Relaxed structures from a DFT study of Cu substituting for Si at the coincidence interface of Si-terminated CoSi2(111) with bcc Ta(110)

They can include metastable forms and reference structures, such as a clean host or a free molecule. Learned potentials proposed many of the starting structures, and made any amorphous part.

A slab (Co40CuSi79Ta64), relaxed in r2SCAN with the first 46 atoms held:
184
Lattice="-7.5171 6.51 0 -11.2757 -6.51 0 0 0 32.52" pbc="T T F"
Ta -9.664 -2.753 13.342
Ta -4.026 0.502 13.342
Ta -9.884 -5.532 13.446
Ta -7.089 -3.872 13.446
Ta -4.246 -2.277 13.446
Ta -1.451 -0.617 13.446
Ta -12.078 1.443 13.362
Ta -6.44 4.698 13.362
Ta -12.563 -4.245 13.474
Ta -12.2 -1.425 13.501
Ta -6.924 -0.99 13.474
Ta -14.822 -0.315 13.495
Ta -9.559 0.113 13.534
Ta -6.562 1.83 13.501
Ta -9.183 2.94 13.495
Ta -3.922 3.368 13.534
Si -11.538 -5.493 15.456
Si -13.61 -2.161 15.462
Si -5.9 -2.238 15.456
Si -7.972 1.094 15.462
Si -15.421 1.192 15.481
Si -9.783 4.447 15.481
Si -9.727 -1.806 15.61
Si -11.273 0.977 15.641
Si -4.089 1.449 15.61
Si -5.635 4.232 15.641
Co -11.519 -3.186 15.871
Co -13.409 0.112 15.93
Co -5.881 0.069 15.871
Co -7.771 3.367 15.93
Co -7.893 -3.146 15.977
Co -2.255 0.109 15.977
Co -17.198 -0.037 16.06
Co -11.56 3.218 16.06
Co -9.548 0.086 16.647
Co -3.91 3.341 16.647
Si -13.279 -4.304 16.847
Si -7.641 -1.049 16.847
Si -9.732 -4.263 16.88
Si -4.094 -1.008 16.88
Si -13.495 2.228 16.899
Si -7.856 5.483 16.899
Si -11.634 -1.023 17.003
Si -15.302 -0.924 17.036
Si -5.996 2.232 17.003
Si -9.663 2.331 17.036
Ta -11.328 -6.34 6.5
Ta -8.504 -4.713 6.5
Ta -11.089 -3.485 6.502
Ta -5.691 -3.085 6.5
Ta -13.674 -2.271 6.511
Ta -8.273 -1.862 6.5
Ta -2.866 -1.458 6.5
Ta -16.259 -1.053 6.503
Ta -10.856 -0.642 6.509
Ta -5.451 -0.23 6.502
Ta -13.435 0.574 6.503
Ta -8.036 0.985 6.51
Ta -2.635 1.393 6.5
Ta -10.622 2.202 6.503
Ta -5.218 2.613 6.509
Ta -7.797 3.829 6.503
Ta -9.916 -5.527 8.751
Ta -12.503 -4.304 8.758
Ta -7.096 -3.9 8.752
Ta -15.085 -3.084 8.772
Ta -9.685 -2.674 8.755
Ta -4.279 -2.272 8.751
Ta -12.268 -1.458 8.771
Ta -6.865 -1.049 8.757
Ta -1.458 -0.645 8.753
Ta -14.851 -0.241 8.763
Ta -9.447 0.171 8.772
Ta -4.046 0.581 8.755
Ta -12.029 1.386 8.759
Ta -6.63 1.797 8.771
Ta -9.213 3.014 8.763
Ta -6.391 4.641 8.759
Ta -11.319 -6.339 11.081
Ta -8.505 -4.71 11.079
Ta -11.114 -3.496 11.081
Ta -5.681 -3.085 11.081
Ta -13.685 -2.274 11.136
Ta -8.262 -1.864 11.09
Ta -2.867 -1.456 11.079
Ta -16.25 -1.045 11.1
Ta -10.863 -0.646 11.105
Ta -5.477 -0.241 11.08
Ta -13.452 0.56 11.087
Ta -8.047 0.981 11.135
Ta -2.624 1.391 11.09
Ta -10.612 2.209 11.1
Ta -5.224 2.609 11.106
Ta -7.814 3.815 11.087
Si -11.641 -3.129 18.399
Si -7.908 -3.132 18.379
Si -17.289 0.112 18.427
Si -13.528 0.142 18.44
Si -5.998 0.129 18.394
Si -2.272 0.123 18.377
Si -11.652 3.376 18.428
Si -7.886 3.394 18.439
Si -9.88 0.184 18.773
Si -4.245 3.438 18.775
Co -13.575 -4.183 19.095
Co -9.794 -4.214 19.143
Co -7.927 -0.923 19.084
Co -4.157 -0.947 19.155
Co -13.561 2.315 19.161
Co -7.924 5.569 19.163
Co -11.723 -0.985 19.256
Co -15.417 -0.891 19.299
Co -6.08 2.268 19.269
Co -9.778 2.369 19.294
Si -11.686 -5.282 19.939
Si -6.049 -2.027 19.942
Si -9.787 -2.065 19.976
Si -13.557 -2.045 20.041
Si -7.921 1.212 20.045
Si -4.155 1.191 20.008
Si -15.434 1.273 19.99
Si -11.716 1.251 20.02
Si -9.798 4.528 19.987
Si -6.079 4.506 20.025
Si -13.55 -4.195 21.479
Si -9.793 -4.19 21.484
Si -4.171 -0.951 21.493
Si -7.918 -0.943 21.473
Si -13.571 2.308 21.505
Si -7.938 5.575 21.509
Si -11.691 -0.957 21.559
Si -15.45 -0.939 21.592
Si -9.818 2.307 21.582
Si -6.064 2.303 21.572
Co -11.677 -5.265 22.23
Co -6.056 -2.03 22.235
Co -13.566 -2.045 22.314
Co -9.785 -2.022 22.26
Co -15.448 1.239 22.285
Co -11.701 1.214 22.298
Co -7.945 1.207 22.316
Co -4.148 1.224 22.286
Co -9.815 4.483 22.279
Co -6.071 4.485 22.302
Si -2.26 0.14 23.036
Si -11.702 3.393 23.048
Si -11.665 -3.11 23.052
Si -7.928 -3.107 23.063
Si -13.577 0.14 23.081
Si -9.821 0.132 23.095
Si -6.059 0.127 23.055
Si -17.335 0.155 23.06
Si -7.942 3.391 23.066
Si -4.182 3.407 23.076
Si -11.666 -5.268 24.552
Si -13.564 -2.009 24.606
Si -9.8 -2.021 24.565
Si -6.063 -2.042 24.554
Si -15.45 1.239 24.587
Si -11.7 1.212 24.596
Si -7.956 1.224 24.609
Si -9.816 4.475 24.58
Si -6.064 4.496 24.597
Cu -4.183 1.236 24.656
Co -11.672 -3.1 25.337
Co -6.08 0.118 25.34
Co -2.264 0.141 25.317
Co -11.699 3.386 25.332
Co -7.931 -3.104 25.354
Co -13.583 0.15 25.372
Co -9.823 0.135 25.392
Co -17.328 0.152 25.351
Co -7.952 3.409 25.351
Co -4.176 3.429 25.364
Si -13.525 -4.176 25.974
Si -9.814 -4.188 26.009
Si -4.177 -0.977 25.955
Si -15.457 -0.941 26.007
Si -11.703 -0.946 26.024
Si -7.93 -0.94 26.019
Si -13.576 2.319 26.012
Si -9.827 2.311 26.001
Si -6.095 2.322 25.975
Si -7.941 5.587 25.974

A slab (Co40CuSi79Ta64), relaxed in r2SCAN with the first 46 atoms held:
184
Lattice="-7.5171 6.51 0 -11.2757 -6.51 0 0 0 32.52" pbc="T T F"
Ta -9.664 -2.753 13.342
Ta -4.026 0.502 13.342
Ta -9.884 -5.532 13.446
Ta -7.089 -3.872 13.446
Ta -4.246 -2.277 13.446
Ta -1.451 -0.617 13.446
Ta -12.078 1.443 13.362
Ta -6.44 4.698 13.362
Ta -12.563 -4.245 13.474
Ta -12.2 -1.425 13.501
Ta -6.924 -0.99 13.474
Ta -14.822 -0.315 13.495
Ta -9.559 0.113 13.534
Ta -6.562 1.83 13.501
Ta -9.183 2.94 13.495
Ta -3.922 3.368 13.534
Si -11.538 -5.493 15.456
Si -13.61 -2.161 15.462
Si -5.9 -2.238 15.456
Si -7.972 1.094 15.462
Si -15.421 1.192 15.481
Si -9.783 4.447 15.481
Si -9.727 -1.806 15.61
Si -11.273 0.977 15.641
Si -4.089 1.449 15.61
Si -5.635 4.232 15.641
Co -11.519 -3.186 15.871
Co -13.409 0.112 15.93
Co -5.881 0.069 15.871
Co -7.771 3.367 15.93
Co -7.893 -3.146 15.977
Co -2.255 0.109 15.977
Co -17.198 -0.037 16.06
Co -11.56 3.218 16.06
Co -9.548 0.086 16.647
Co -3.91 3.341 16.647
Si -13.279 -4.304 16.847
Si -7.641 -1.049 16.847
Si -9.732 -4.263 16.88
Si -4.094 -1.008 16.88
Si -13.495 2.228 16.899
Si -7.856 5.483 16.899
Si -11.634 -1.023 17.003
Si -15.302 -0.924 17.036
Si -5.996 2.232 17.003
Si -9.663 2.331 17.036
Ta -11.329 -6.34 6.501
Ta -8.504 -4.713 6.501
Ta -11.089 -3.485 6.503
Ta -5.691 -3.085 6.501
Ta -13.674 -2.271 6.511
Ta -8.273 -1.863 6.5
Ta -2.866 -1.458 6.501
Ta -16.259 -1.053 6.504
Ta -10.856 -0.642 6.51
Ta -5.451 -0.229 6.503
Ta -13.435 0.574 6.503
Ta -8.037 0.985 6.511
Ta -2.636 1.392 6.5
Ta -10.622 2.202 6.504
Ta -5.218 2.613 6.51
Ta -7.797 3.829 6.503
Ta -9.916 -5.527 8.752
Ta -12.503 -4.304 8.759
Ta -7.096 -3.9 8.752
Ta -15.085 -3.084 8.773
Ta -9.685 -2.675 8.755
Ta -4.278 -2.272 8.752
Ta -12.268 -1.459 8.771
Ta -6.865 -1.049 8.758
Ta -1.458 -0.645 8.753
Ta -14.851 -0.241 8.763
Ta -9.447 0.171 8.772
Ta -4.046 0.58 8.755
Ta -12.029 1.385 8.759
Ta -6.63 1.796 8.771
Ta -9.213 3.013 8.763
Ta -6.391 4.64 8.759
Ta -11.319 -6.339 11.082
Ta -8.505 -4.71 11.08
Ta -11.114 -3.496 11.081
Ta -5.681 -3.085 11.081
Ta -13.685 -2.274 11.136
Ta -8.262 -1.864 11.09
Ta -2.867 -1.456 11.08
Ta -16.25 -1.046 11.101
Ta -10.862 -0.646 11.106
Ta -5.477 -0.241 11.081
Ta -13.451 0.56 11.088
Ta -8.047 0.981 11.135
Ta -2.625 1.391 11.091
Ta -10.612 2.209 11.1
Ta -5.224 2.609 11.106
Ta -7.814 3.815 11.088
Si -11.632 -3.134 18.403
Si -7.9 -3.129 18.385
Si -17.281 0.112 18.429
Si -13.524 0.131 18.444
Si -5.988 0.122 18.38
Si -2.254 0.116 18.383
Si -11.639 3.364 18.433
Si -7.885 3.395 18.428
Si -9.863 0.18 18.774
Si -4.23 3.431 18.77
Co -13.559 -4.192 19.114
Co -7.908 -0.917 19.113
Co -9.786 -4.216 19.152
Co -4.149 -0.954 19.153
Co -13.554 2.3 19.161
Co -6.081 2.265 19.219
Co -7.905 5.558 19.185
Co -11.705 -0.986 19.251
Co -15.42 -0.904 19.312
Co -9.761 2.36 19.31
Si -6.035 -2.048 19.936
Si -11.667 -5.288 19.96
Si -9.777 -2.069 19.986
Si -13.536 -2.041 20.038
Si -11.707 1.241 20.023
Si -4.147 1.186 19.988
Si -15.43 1.269 19.995
Si -9.791 4.524 20.001
Si -6.066 4.495 20.047
Si -7.91 1.219 20.074
Si -6.047 2.293 21.426
Si -13.532 -4.203 21.495
Si -9.795 -4.198 21.498
Si -11.654 -0.949 21.549
Si -7.908 -0.95 21.489
Si -4.171 -0.948 21.482
Si -13.558 2.267 21.51
Si -7.917 5.569 21.519
Si -15.428 -0.948 21.596
Si -9.789 2.319 21.594
Co -6.046 -2.086 22.225
Co -11.68 -5.297 22.267
Co -13.504 -2.024 22.309
Co -9.764 -2.018 22.276
Co -15.454 1.211 22.295
Co -11.65 1.214 22.308
Co -4.198 1.257 22.316
Co -9.841 4.537 22.296
Co -7.856 1.24 22.401
Co -6.039 4.401 22.369
Si -6.014 -0.009 22.96
Si -4.034 3.44 22.995
Si -8.037 3.471 22.995
Si -11.642 -3.119 23.067
Si -7.915 -3.128 23.061
Si -17.324 0.141 23.095
Si -13.549 0.149 23.078
Si -9.793 0.128 23.127
Si -2.281 0.16 23.094
Si -11.69 3.392 23.057
Cu -6.043 2.305 23.938
Si -11.668 -5.27 24.586
Si -13.582 -2.045 24.618
Si -9.806 -2.042 24.586
Si -6.038 -2.015 24.567
Si -15.436 1.249 24.594
Si -11.698 1.219 24.606
Si -4.033 1.157 24.648
Si -9.765 4.462 24.623
Si -8.06 1.141 24.711
Si -6.046 4.628 24.694
Co -6.04 0.2 25.213
Co -7.863 3.347 25.25
Co -4.228 3.362 25.248
Co -7.896 -3.102 25.349
Co -11.681 3.411 25.34
Co -11.691 -3.106 25.363
Co -13.573 0.13 25.371
Co -2.233 0.107 25.413
Co -17.315 0.216 25.413
Co -9.868 0.099 25.453
Si -13.543 -4.186 25.99
Si -9.792 -4.133 26.045
Si -7.923 -0.981 26
Si -4.179 -0.966 25.96
Si -15.421 -0.931 25.995
Si -13.554 2.31 26
Si -9.842 2.315 25.999
Si -7.905 5.555 26.024
Si -11.732 -0.968 26.068

A slab (Co40CuSi79Ta64), relaxed in r2SCAN with the first 46 atoms held:
184
Lattice="-7.5171 6.51 0 -11.2757 -6.51 0 0 0 32.52" pbc="T T F"
Ta -9.664 -2.753 13.342
Ta -4.026 0.502 13.342
Ta -9.884 -5.532 13.446
Ta -7.089 -3.872 13.446
Ta -4.246 -2.277 13.446
Ta -1.451 -0.617 13.446
Ta -12.078 1.443 13.362
Ta -6.44 4.698 13.362
Ta -12.563 -4.245 13.474
Ta -12.2 -1.425 13.501
Ta -6.924 -0.99 13.474
Ta -14.822 -0.315 13.495
Ta -9.559 0.113 13.534
Ta -6.562 1.83 13.501
Ta -9.183 2.94 13.495
Ta -3.922 3.368 13.534
Si -11.538 -5.493 15.456
Si -13.61 -2.161 15.462
Si -5.9 -2.238 15.456
Si -7.972 1.094 15.462
Si -15.421 1.192 15.481
Si -9.783 4.447 15.481
Si -9.727 -1.806 15.61
Si -11.273 0.977 15.641
Si -4.089 1.449 15.61
Si -5.635 4.232 15.641
Co -11.519 -3.186 15.871
Co -13.409 0.112 15.93
Co -5.881 0.069 15.871
Co -7.771 3.367 15.93
Co -7.893 -3.146 15.977
Co -2.255 0.109 15.977
Co -17.198 -0.037 16.06
Co -11.56 3.218 16.06
Co -9.548 0.086 16.647
Co -3.91 3.341 16.647
Si -13.279 -4.304 16.847
Si -7.641 -1.049 16.847
Si -9.732 -4.263 16.88
Si -4.094 -1.008 16.88
Si -13.495 2.228 16.899
Si -7.856 5.483 16.899
Si -11.634 -1.023 17.003
Si -15.302 -0.924 17.036
Si -5.996 2.232 17.003
Si -9.663 2.331 17.036
Ta -11.328 -6.341 6.5
Ta -8.504 -4.713 6.5
Ta -11.089 -3.485 6.502
Ta -5.69 -3.085 6.5
Ta -13.674 -2.271 6.511
Ta -8.273 -1.862 6.5
Ta -2.866 -1.458 6.5
Ta -16.259 -1.054 6.503
Ta -10.855 -0.642 6.51
Ta -5.451 -0.23 6.502
Ta -13.435 0.574 6.503
Ta -8.036 0.984 6.51
Ta -2.635 1.392 6.5
Ta -10.621 2.201 6.503
Ta -5.218 2.613 6.509
Ta -7.797 3.828 6.503
Ta -9.916 -5.527 8.751
Ta -12.503 -4.305 8.758
Ta -7.096 -3.9 8.752
Ta -15.084 -3.084 8.772
Ta -9.684 -2.675 8.755
Ta -4.278 -2.272 8.751
Ta -12.267 -1.459 8.771
Ta -6.865 -1.049 8.758
Ta -1.458 -0.645 8.752
Ta -14.851 -0.242 8.763
Ta -9.447 0.17 8.772
Ta -4.046 0.58 8.755
Ta -12.029 1.385 8.759
Ta -6.629 1.796 8.77
Ta -9.213 3.013 8.763
Ta -6.391 4.64 8.759
Ta -11.318 -6.34 11.081
Ta -8.505 -4.711 11.08
Ta -11.114 -3.497 11.081
Ta -5.68 -3.085 11.081
Ta -13.685 -2.274 11.135
Ta -8.262 -1.865 11.089
Ta -2.867 -1.456 11.08
Ta -16.25 -1.046 11.1
Ta -10.862 -0.647 11.105
Ta -5.476 -0.242 11.08
Ta -13.452 0.56 11.088
Ta -8.047 0.981 11.135
Ta -2.625 1.391 11.09
Ta -10.611 2.209 11.1
Ta -5.225 2.608 11.105
Ta -7.814 3.815 11.088
Si -11.634 -3.124 18.4
Si -7.904 -3.13 18.379
Si -17.29 0.112 18.428
Si -13.526 0.144 18.442
Si -5.993 0.128 18.395
Si -2.268 0.123 18.379
Si -11.65 3.368 18.414
Si -7.89 3.397 18.443
Si -9.878 0.187 18.774
Si -4.241 3.439 18.776
Co -13.565 -4.179 19.087
Co -9.788 -4.212 19.146
Co -4.152 -0.961 19.143
Co -7.924 -0.92 19.094
Co -13.559 2.317 19.164
Co -7.922 5.57 19.172
Co -11.72 -0.979 19.265
Co -15.414 -0.886 19.298
Co -6.084 2.269 19.261
Co -9.781 2.371 19.296
Si -11.682 -5.277 19.949
Si -6.046 -2.023 19.936
Si -9.784 -2.065 19.98
Si -13.558 -2.042 20.048
Si -11.716 1.249 20.026
Si -4.146 1.188 19.986
Si -15.432 1.272 20.004
Si -9.79 4.528 19.994
Si -6.074 4.506 20.03
Si -7.924 1.22 20.056
Si -13.551 -4.192 21.48
Si -9.8 -4.194 21.491
Si -7.917 -0.944 21.486
Si -4.161 -0.923 21.487
Si -13.581 2.313 21.511
Si -7.927 5.574 21.518
Si -15.446 -0.941 21.592
Si -11.691 -0.947 21.573
Si -9.793 2.317 21.589
Si -6.053 2.305 21.568
Co -11.684 -5.271 22.244
Co -6.069 -2.002 22.238
Co -13.564 -2.043 22.319
Co -9.788 -2.024 22.264
Co -15.456 1.236 22.299
Co -11.698 1.201 22.313
Co -7.922 1.199 22.328
Co -4.147 1.243 22.272
Co -9.78 4.52 22.295
Co -6.059 4.479 22.308
Cu -11.689 3.413 23.048
Si -11.67 -3.111 23.07
Si -7.93 -3.106 23.062
Si -17.339 0.149 23.076
Si -13.583 0.13 23.088
Si -9.803 0.126 23.099
Si -6.026 0.152 23.075
Si -2.277 0.171 23.072
Si -7.923 3.388 23.082
Si -4.172 3.396 23.099
Si -11.684 -5.271 24.569
Si -13.57 -2.033 24.613
Si -9.798 -2.029 24.577
Si -6.057 -2.015 24.581
Si -15.46 1.223 24.602
Si -11.684 1.208 24.631
Si -7.915 1.214 24.619
Si -4.161 1.245 24.582
Si -9.793 4.496 24.617
Si -6.051 4.477 24.609
Co -7.919 -3.116 25.349
Co -11.674 -3.107 25.358
Co -17.337 0.141 25.368
Co -13.579 0.144 25.376
Co -9.8 0.133 25.393
Co -6.024 0.143 25.367
Co -2.286 0.158 25.359
Co -11.692 3.402 25.356
Co -7.935 3.388 25.37
Co -4.172 3.397 25.393
Si -13.553 -4.186 26.038
Si -9.807 -4.196 26.014
Si -7.911 -0.952 26.027
Si -15.456 -0.945 26.034
Si -11.692 -0.95 26.019
Si -4.154 -0.938 26.007
Si -13.57 2.313 26.005
Si -9.812 2.308 26.012
Si -6.046 2.314 26.034
Si -7.932 5.567 26.016

A slab (Co40CuSi79Ta64), relaxed in r2SCAN with the first 46 atoms held:
184
Lattice="-7.5171 6.51 0 -11.2757 -6.51 0 0 0 32.52" pbc="T T F"
Ta -9.664 -2.753 13.342
Ta -4.026 0.502 13.342
Ta -9.884 -5.532 13.446
Ta -7.089 -3.872 13.446
Ta -4.246 -2.277 13.446
Ta -1.451 -0.617 13.446
Ta -12.078 1.443 13.362
Ta -6.44 4.698 13.362
Ta -12.563 -4.245 13.474
Ta -12.2 -1.425 13.501
Ta -6.924 -0.99 13.474
Ta -14.822 -0.315 13.495
Ta -9.559 0.113 13.534
Ta -6.562 1.83 13.501
Ta -9.183 2.94 13.495
Ta -3.922 3.368 13.534
Si -11.538 -5.493 15.456
Si -13.61 -2.161 15.462
Si -5.9 -2.238 15.456
Si -7.972 1.094 15.462
Si -15.421 1.192 15.481
Si -9.783 4.447 15.481
Si -9.727 -1.806 15.61
Si -11.273 0.977 15.641
Si -4.089 1.449 15.61
Si -5.635 4.232 15.641
Co -11.519 -3.186 15.871
Co -13.409 0.112 15.93
Co -5.881 0.069 15.871
Co -7.771 3.367 15.93
Co -7.893 -3.146 15.977
Co -2.255 0.109 15.977
Co -17.198 -0.037 16.06
Co -11.56 3.218 16.06
Co -9.548 0.086 16.647
Co -3.91 3.341 16.647
Si -13.279 -4.304 16.847
Si -7.641 -1.049 16.847
Si -9.732 -4.263 16.88
Si -4.094 -1.008 16.88
Si -13.495 2.228 16.899
Si -7.856 5.483 16.899
Si -11.634 -1.023 17.003
Si -15.302 -0.924 17.036
Si -5.996 2.232 17.003
Si -9.663 2.331 17.036
Ta -11.328 -6.341 6.5
Ta -8.504 -4.713 6.5
Ta -11.089 -3.485 6.502
Ta -5.691 -3.085 6.5
Ta -13.674 -2.271 6.511
Ta -8.273 -1.862 6.5
Ta -2.866 -1.458 6.501
Ta -16.259 -1.053 6.504
Ta -10.856 -0.642 6.51
Ta -5.451 -0.23 6.502
Ta -13.435 0.574 6.503
Ta -8.036 0.985 6.51
Ta -2.635 1.393 6.5
Ta -10.621 2.201 6.504
Ta -5.218 2.613 6.51
Ta -7.797 3.829 6.503
Ta -9.916 -5.527 8.751
Ta -12.503 -4.304 8.758
Ta -7.096 -3.9 8.752
Ta -15.084 -3.084 8.772
Ta -9.684 -2.675 8.755
Ta -4.278 -2.272 8.751
Ta -12.267 -1.459 8.771
Ta -6.865 -1.049 8.758
Ta -1.458 -0.645 8.753
Ta -14.851 -0.242 8.763
Ta -9.447 0.171 8.772
Ta -4.046 0.581 8.755
Ta -12.029 1.385 8.759
Ta -6.63 1.796 8.771
Ta -9.213 3.013 8.763
Ta -6.391 4.64 8.759
Ta -11.318 -6.34 11.081
Ta -8.505 -4.711 11.079
Ta -11.114 -3.496 11.081
Ta -5.68 -3.085 11.081
Ta -13.685 -2.274 11.136
Ta -8.262 -1.864 11.089
Ta -2.867 -1.455 11.08
Ta -16.25 -1.046 11.1
Ta -10.862 -0.646 11.106
Ta -5.476 -0.241 11.081
Ta -13.451 0.56 11.088
Ta -8.047 0.98 11.135
Ta -2.625 1.391 11.09
Ta -10.612 2.209 11.1
Ta -5.225 2.608 11.105
Ta -7.814 3.815 11.088
Si -11.638 -3.126 18.394
Si -7.909 -3.132 18.378
Si -17.295 0.114 18.427
Si -13.531 0.143 18.441
Si -6.002 0.129 18.397
Si -2.272 0.125 18.38
Si -11.653 3.371 18.426
Si -7.895 3.396 18.443
Si -9.896 0.187 18.773
Si -4.256 3.43 18.774
Co -13.57 -4.173 19.082
Co -9.796 -4.213 19.149
Co -4.158 -0.956 19.149
Co -7.943 -0.915 19.073
Co -13.564 2.317 19.17
Co -7.928 5.568 19.166
Co -11.731 -0.987 19.258
Co -15.42 -0.891 19.294
Co -6.095 2.267 19.27
Co -9.786 2.367 19.295
Si -11.693 -5.282 19.944
Si -6.056 -2.02 19.942
Si -9.79 -2.071 19.964
Si -7.93 1.215 20.044
Si -4.151 1.192 19.984
Si -15.437 1.268 19.992
Si -11.724 1.254 20.02
Si -9.8 4.524 20.005
Si -6.082 4.508 20.031
Si -13.569 -2.043 20.057
Si -13.565 -4.201 21.477
Si -9.805 -4.203 21.491
Si -7.916 -0.956 21.464
Si -4.165 -0.934 21.492
Si -13.575 2.318 21.516
Si -7.934 5.579 21.513
Si -11.722 -0.96 21.563
Si -15.459 -0.94 21.588
Si -9.82 2.343 21.586
Si -6.072 2.299 21.576
Co -11.691 -5.268 22.237
Co -6.049 -2.018 22.237
Co -13.593 -2.057 22.329
Co -9.797 -2.068 22.258
Co -15.451 1.241 22.283
Co -11.734 1.245 22.302
Co -7.922 1.218 22.332
Co -4.161 1.235 22.268
Co -9.81 4.515 22.301
Co -6.066 4.476 22.309
Cu -9.834 0.122 23.004
Si -11.694 -3.123 23.069
Si -7.914 -3.114 23.06
Si -13.595 0.131 23.082
Si -6.025 0.14 23.064
Si -17.342 0.154 23.063
Si -2.288 0.167 23.07
Si -11.701 3.426 23.066
Si -7.94 3.409 23.088
Si -4.193 3.386 23.111
Si -11.692 -5.273 24.561
Si -9.811 -2.05 24.586
Si -13.597 -2.04 24.619
Si -6.039 -2.023 24.558
Si -15.451 1.232 24.59
Si -11.726 1.248 24.618
Si -7.915 1.247 24.64
Si -4.17 1.232 24.582
Si -9.812 4.512 24.602
Si -6.064 4.492 24.611
Co -9.82 0.143 25.299
Co -11.695 -3.109 25.36
Co -7.916 -3.101 25.351
Co -13.583 0.137 25.371
Co -6.048 0.136 25.356
Co -17.332 0.163 25.352
Co -2.286 0.164 25.361
Co -11.689 3.416 25.361
Co -7.947 3.412 25.379
Co -4.197 3.39 25.405
Si -13.576 -4.192 26.043
Si -9.81 -4.186 26.004
Si -15.47 -0.942 26.028
Si -11.694 -0.943 25.982
Si -7.937 -0.937 25.983
Si -4.162 -0.92 26.02
Si -13.569 2.314 26.011
Si -9.821 2.311 25.991
Si -6.067 2.307 26.035
Si -7.928 5.591 26.022
